SrIn2F6 (space group C2/c)
functional: DFT (r2SCAN)
mean Bader basin volume V_Bader of Sr: 16.4 Å³
mean Bader basin volume V_Bader of In: 19.7 Å³
mean Bader basin volume V_Bader of F: 16.5 Å³

monoclinic Sr3AlSn3 (space group C2/m)
functional: DFT (r2SCAN)
enthalpy of formation: -0.65 eV per atom

trigonal ordered Cs1.5Rb0.5KBi (space group P3m1)
functional: r2SCAN+rVV10
electron band mass: 0.16 m_0

Tl2Ba2O5 (space group Pnma)
functional: DFT (r2SCAN)
closest Tl–O contact distance: 2.07 angstrom
closest Ba–O contact distance: 2.65 angstrom